Computed values

We ran an optimally tuned hybrid on MgSiO3 [Pna21] and found that its calculated electronic band gap is 8.95 eV. In the lab, MgSiO3 (enstatite, Pbca) shows a band gap of 8.8 eV (300 K, normal-incidence specular reflectance).
When rhombohedral Y2GeTe4 [R-3m] is calculated with r²SCAN+rVV10, the volumetric mass density is 5.59 g/cc, the signed distance to the hull of all other phases (positive above) is 97 meV/atom and the E_coh is 4.38 eV per atom.
We ran hybrid DFT (HSE06) on orthorhombic CsPd2AuS4 [Cmmm] and found that its calculated direct gap Eg^dir is 1.87 eV.
When rhombohedral LiAgPdI6 [R3] is calculated with hybrid DFT (HSE06), the calculated electronic band gap is 0.90 eV.
We ran DFT (r2SCAN) on CsLi2LaAs2 [P-3m1] and found that its net magnetization is 0.00 μB per atom.
We ran DFT-PBE on hexagonal LiCeMg [P63/mmc] and found that its net magnetization is 0.00 μB per atom.
When tetragonal Sr2TaWO6 [I4/m] is calculated with DFT (r2SCAN), the average volume per atom is 13.0 Å3/atom.
When orthorhombic BaBe2N2 [Pmc21] is calculated with hybrid DFT (HSE06), the calculated electronic band gap is 1.48 eV.
We ran DFT (r2SCAN) on orthorhombic ZnSbF7 [Imma] and found that its net magnetization is 0.00 μB per atom.
We ran DFT (r2SCAN) on rhombohedral CaTiS2 [R-3m] and found that its largest site-resolved magnetic moment is 1.27 Bohr magnetons and its magnetization is 0.00 T.
When Mn2FeSbO6 [R3] is calculated with DFT (r2SCAN), the calculated electronic band gap is 0.82 eV.
When tetragonal Sc4Pt4Si7 [I4/mmm] is calculated with DFT (r2SCAN), the formation energy per atom is -0.83 eV per atom.